Computed values

With rev-vdW-DF2, we obtain for the reaction RuCp(CO)2* → RuCp(CO)* + CO* on Ru(0001) (remark: this method missed its lab check) an activation energy (Ea) relative to the adsorbed reactant state of 0.31 eV.
With RPBE//rev-vdW-DF2, we obtain for the reaction NH2N* → NH2* + N* on W(110) an activation energy (Ea) relative to the adsorbed reactant state of 0.40 eV.